Calculated properties

Q: What does AM05 give for rock-salt InN?
A: The polycrystalline longitudinal sound velocity is 6.048 km/s, the polycrystalline shear wave velocity is 3.468 km/s and the Debye temperature (elastic) is 492.9 K.
Measurements on InN (P63mc) find a Debye temperature of 660 K (calorimetric, fit over narrow temperature range, heat capacity Debye fit).